| Compound | Space group | System | expt. | Method | Remark | Result |
|---|---|---|---|---|---|---|
| ZnTe | - | biaxially strained by +2.25% in the (001) plane, cell otherwise fixed | unstrained ZnTe (F-43m): electronic permittivity = 7.28 (300 K); unstrained ZnTe (zincblende, F-43m): refractive index = 2.8 (at 1030 nm) | PBEsol | doubtful | average ε_∞ 9.288; polarization-averaged long-wavelength refractive index 3.048 |
| AgGaS2 | R3m | - | AgGaS2 (chalcopyrite, I-42d): electronic permittivity = 5.7, refractive index = 2.4 (mid-infrared) | PBE | doubtful | average ε_∞ 9.578; polarization-averaged long-wavelength refractive index 3.095 |
| CdHgZn₂S₄ | P3m1 | cell parameters taken from MgHgZn₂S₄ | - | PBE | doubtful | average ε_∞ 7.111; polarization-averaged long-wavelength refractive index 2.667 |
| Janus SnSSe | - | (0001) plane strained biaxially by -1.2% | - | r²SCAN+D3(BJ) | - | average ε_∞ 8.656 |